amorphous HfO₂ with 6.7 OH groups/nm², surface O atom (bonded to O and 2 Hf; 2.2 Å below the adsorbate-free surface's top heavy atom) beside reacted F2 (split into 2 × F (on Hf)), θ = 0.84 nm⁻² by HSE06 ΔSCF on r²SCAN+rVV10 geometries (remark: its lab check passed, but had no case like this; one small patch, and a learned potential made the glass; other products may be lower; less sure, as electrons probably drifted into a level that the hole pulls down) -> O 1s core ionization energy (relative to the vacuum level of the surface with no adsorbate, calibrated using one experimental peak) 537.47 eV, EB(O 1s) − EB(substrate O 1s) 3.12 eV
monoclinic ZrO₂(010) sandwiched between TiN(001) electrodes with an excess of 5.5 O atoms/nm², mean line of the regular O atoms 3 to 5.5 Å from the metal in the monoclinic ZrO2(010) in a stack by r²SCAN ΔSCF (remark: one small model of the interface; the oxide's binding energies are probably too high) -> Fermi-level-referenced O 1s binding energy (calibrated with one measured line) 530.52 eV
α-cristobalite SiO₂(101) with 4.9 Q³ silanols/nm², surface O atom (bonded to H and Si, and to Mg of the adsorbate; 0.2 Å above the adsorbate-free surface's top heavy atom) beside intact adsorbed MgCp2, θ = 0.61 nm⁻² by PBEsol ΔSCF on r²SCAN+rVV10 geometries (remark: its lab check passed, but had no case like this; partly dissociated, with a bond stretched by over 18%) -> O 1s core ionization energy (relative to the vacuum level of the surface with no adsorbate, calibrated using one experimental peak) 538.78 eV, EB(O 1s) − EB(substrate O 1s) 0.84 eV
amorphous Al₂O₃ with a surface fluorine density of 7.2 nm⁻², O atom (bonded to H and C, and to Al of the surface) of intact adsorbed EtOH, θ = 0.90 nm⁻² by HSE06 ΔSCF on r²SCAN+rVV10 geometries (remark: its lab check passed, but had no case like this; one small patch, and a learned potential made the glass; the surface is metastable, as it has a lower form) -> O 1s core ionization energy (relative to the vacuum level of the surface with no adsorbate, calibrated using one experimental peak) 541.09 eV, EB(O 1s) − EB(substrate O 1s) 3.37 eV
amorphous HfO₂ sandwiched between two Pt(111) electrodes, O atom (bonded to 3 Hf at 2.08 to 2.53 Å and 1 Pt at 2.12 Å; 2.2 Å into the amorphous HfO2 from the electrode's outer plane) in a stack by PBEsol ΔSCF on r²SCAN geometries (remark: atoms' shifts narrowly missed their lab check; one small model of the interface; the stack has a lower, rebuilt form; the oxide's binding energies are probably too high) -> Fermi-level-referenced O 1s binding energy (calibrated with one measured line) 529.64 eV
Mo(110) with one threefold-site O atom per two top-layer Mo atoms (2×1 periodicity), O atom (bonded to H and C, and to 2 Mo of the surface) of intact adsorbed EtOH, θ = 0.89 nm⁻² by r²SCAN ΔSCF on r²SCAN+rVV10 geometries -> O 1s XPS peak position on a Fermi-referenced binding-energy scale calibrated with one measured line 533.88 eV
bare Cu(111), O atom (bonded to C, and to Cu of the surface; one of 2 alike) of intact adsorbed W(CO)6, coverage 1.14 per nm² by PBEsol ΔSCF on r²SCAN+rVV10 geometries (remark: its lab check passed, but had no case like this; at best metastable, as a reacted form is lower) -> O 1s XPS peak position on a Fermi-referenced binding-energy scale calibrated with one measured line 531.82 eV
Si(100)-(2×1), with one OH and one H on each dimer, and every OH on the same side of the row, surface O atom (bonded to H and Si, and to Zr of the adsorbate; level with the adsorbate-free surface's top heavy atom; one of 2 alike) beside intact adsorbed ZrCl4, coverage 0.85 per nm² by r²SCAN ΔSCF on r²SCAN+rVV10 geometries (remark: its lab check passed, but had no case like this) -> O 1s core ionization energy (relative to the vacuum level of the surface with no adsorbate, calibrated using one experimental peak) 537.13 eV
clean Rh(111) surface, O atom (bonded to C, and to Rh of the surface) of intact adsorbed HCOOH, θ = 1.01 nm⁻² by r²SCAN ΔSCF on r²SCAN+rVV10 geometries (remark: at best metastable, as a reacted form is lower) -> O 1s XPS peak position on a Fermi-referenced binding-energy scale calibrated with one measured line 532.28 eV
bare, unpassivated (101̄0) AlN, O atom (bonded to H and O, and to Al of the surface) of intact adsorbed H2O2, θ = 1.08 nm⁻² by PBEsol ΔSCF on r²SCAN+rVV10 geometries (remark: its lab check passed, but had no case like this; at best metastable, as a reacted form is lower; less sure, as electrons probably drifted into a level that the hole pulls down) -> O 1s core ionization energy (relative to the vacuum level of the surface with no adsorbate, calibrated using one experimental peak) 539.74 eV
hydroxyl-covered wurtzite-type ZnO(0001) bearing 5.6 bridge-bonded OH groups per square nanometer, surface O atom (bonded to 2 H and Zn; donating 2 H bonds to O; 0.6 Å above the adsorbate-free surface's top heavy atom) beside reacted acetylacetone (enol) (split into C5H7O2 (on Zn) and H (on O)), θ = 0.92 nm⁻² by HSE06 ΔSCF on r²SCAN+rVV10 geometries (remark: the slab has an unscreened polarization field; the slab's own field lowers the top's lines by roughly 0.2 eV against the substrate's; other products may be lower) -> O 1s core ionization energy (relative to the vacuum level of the surface with no adsorbate, calibrated using one experimental peak) 536.18 eV, EB(O 1s) − EB(substrate O 1s) 3.06 eV
pristine surface of amorphous InGaZnO₄, surface O atom (bonded to Ga, Zn and In; 2.1 Å below the surface's top heavy atom) by r²SCAN ΔSCF on r²SCAN+rVV10 geometries (remark: its lab check passed, but had no case like this; one small patch, and a learned potential made the glass) -> O 1s core ionization energy (vacuum-level reference, calibrated using one measured peak) 536.50 eV, EB(O 1s) − EB(substrate O 1s) 0.47 eV, ΔBE_initial(O 1s) vs. substrate peak 0.35 eV, final-state (screening) contribution to the O 1s binding energy shift from the substrate line 0.12 eV
bare h-La₂O₃(0001), surface O atom (bonded to 3 La, and to Mo of the adsorbate; 0.1 Å below the adsorbate-free surface's top heavy atom) beside the adsorbed product of the step MoO2Cl2 → MoO2Cl* + Cl*, θ = 0.83 nm⁻² by PBEsol ΔSCF on r²SCAN+rVV10 geometries (remark: its lab check passed, but had no case like this; the product may have lower forms; a little less sure, as it converged slowly) -> O 1s core ionization energy (relative to the vacuum level of the surface with no adsorbate, calibrated using one experimental peak) 533.76 eV
Ru(0001) slab with an ordered (2×2) overlayer of O adatoms in threefold hcp positions (¼ monolayer), O atom (bonded to O, and to Ru of the surface) of intact adsorbed O3, θ = 0.99 nm⁻² by r²SCAN ΔSCF on r²SCAN+rVV10 geometries (remark: at best metastable, as a reacted form is lower) -> O 1s XPS peak position on a Fermi-referenced binding-energy scale calibrated with one measured line 530.83 eV
monoclinic HfO2(010) between W(110) electrodes, O atom (bonded to 3 Hf at 2.04 to 2.12 Å; 4.3 Å into the monoclinic HfO2(010) from the electrode's outer plane) in a stack by LAK ΔSCF on r²SCAN geometries (remark: atoms' shifts narrowly missed their lab check; one small model of the interface; the oxide's binding energies are probably too high) -> Fermi-level-referenced O 1s binding energy (calibrated with one measured line) 530.56 eV
bare m-ZrO₂(1̄11) surface, surface O atom (bonded to O and 3 Zr; 2.4 Å below the adsorbate-free surface's top heavy atom) beside reacted XeF2 (split into Xe (on Zr) and 2 × F (on Zr)), θ = 0.75 nm⁻² by r²SCAN ΔSCF on r²SCAN+rVV10 geometries (remark: its lab check passed, but had no case like this; other products may be lower) -> O 1s core ionization energy (relative to the vacuum level of the surface with no adsorbate, calibrated using one experimental peak) 537.13 eV, EB(O 1s) − EB(substrate O 1s) 1.98 eV, ΔBE_initial(O 1s) vs. substrate peak 1.71 eV, final-state (screening) contribution to the O 1s binding energy shift from the substrate line 0.27 eV
TiN(111)/o-Hf₀.₅Zr₀.₅O₂/TiN(111) capacitor with 5.6 excess O atoms/nm², O atom (bonded to 3 Ti at 2.17 to 2.27 Å and 2 Zr at 2.18 to 2.43 Å; 3.3 Å from the defect's centre; 1.4 Å outside the electrode's outer plane that the polarization points away from) at Cl on O's site (1.6 Å into the orthorhombic Hf0.5Zr0.5O2 from the electrode's outer plane that the polarization points away from) in a stack by r²SCAN ΔSCF (remark: atoms' shifts narrowly missed their lab check; one small model of the interface; the oxide has a head-to-head domain wall; the oxide's binding energies are probably too high) -> Fermi-level-referenced O 1s binding energy (calibrated with one measured line) 531.61 eV
gaseous tris(tert-butoxy)(hydroxy)silane (Si(OH)(OtBu)3), O atom (bonded to H and Si), molecule in vacuo by r²SCAN ΔSCF on r²SCAN+rVV10 geometries -> O 1s core ionization energy (vacuum-level reference, calibrated using one measured peak) 538.10 eV, O 1s chemical shift referenced to the oxygen atom bonded to 2 H in the free H₂O molecule -1.80 eV, O 1s BE shift, initial-state part (reference: O bonded to 2 H in gas-phase H₂O) -0.40 eV, O 1s final-state shift (screening part only) vs. O bonded to 2 H in H₂O(g) -1.40 eV
clean Ir(111) surface, O atom (in Cl3OW; bonded to W, and to Ir of the surface) of reacted WOCl4 (split into Cl3OW (on Ir) and Cl (on Ir)), θ = 0.98 nm⁻² by PBEsol ΔSCF on r²SCAN+rVV10 geometries (remark: its lab check passed, but had no case like this; other products may be lower) -> O 1s XPS peak position on a Fermi-referenced binding-energy scale calibrated with one measured line 530.50 eV
clean CoSi₂(111) surface with Si–Co–Si trilayer termination, O atom (bonded to N, and to Si of the surface) of intact adsorbed NO, θ = 0.91 nm⁻² by RPBE ΔSCF on r²SCAN+rVV10 geometries (remark: its lab check passed, but had no case like this) -> O 1s XPS peak position on a Fermi-referenced binding-energy scale calibrated with one measured line 531.17 eV
a-HfO₂ between two TiN(001) contacts (5.2 extra O/nm²), added O atom (bonded to 5 Ti at 2.07 to 2.26 Å; in the electrode's outer plane) at O on N's site (in the electrode's outer plane) in a stack by PBEsol ΔSCF on r²SCAN geometries (remark: atoms' shifts narrowly missed their lab check; one small model of the interface; the stack has a lower, rebuilt form; the oxide's binding energies are probably too high) -> Fermi-level-referenced O 1s binding energy (calibrated with one measured line) 530.71 eV
amorphous Al2O3 between Ru(0001) electrodes, O atom (bonded to 3 Al at 1.74 to 1.85 Å; 3.5 Å into the amorphous Al2O3 from the electrode's outer plane) in a stack by PBEsol ΔSCF on r²SCAN geometries (remark: atoms' shifts narrowly missed their lab check; one small model of the interface; the stack has a lower, rebuilt form; the oxide's binding energies are probably too high) -> Fermi-level-referenced O 1s binding energy (calibrated with one measured line) 531.36 eV